First-principles data

formula	symmetry	case	method	³¹P NMR shift [ppm]
Rb4BeP2	R-3m	-	an NMR calculation (GIPAW in r2SCAN-L, calibrated on measured shifts)	-131
trigonal MgBe<sub>2</sub>P<sub>2</sub> (magnesium beryllium phosphide)	P-3m1, #164	element: P	an NMR calculation (GIPAW in r2SCAN-L, calibrated on measured shifts)	-419